GaMg2PN4 (space group Pc), (010)-oriented surface, against: CdTe by HSE06, as a correction to r2SCAN+rVV10 → HSE06 ionization potential 5.76 eV, depth of the HSE06 conduction band minimum below the vacuum level 0.88 eV
MnV72Ge23N24 (space group Fmm2) by r2SCAN (remark: the magnetic order is undecided) → net magnetic moment μ 0.01 μB/atom
ordered Mg0.25Zn0.75O (space group P-43m) by r2SCAN → cell volume per atom 11.8 Å^3/atom
Fe3MnSc2 (space group R-3m), (21-31)-oriented surface by r2SCAN → surface energy σ 1.97 J/m^2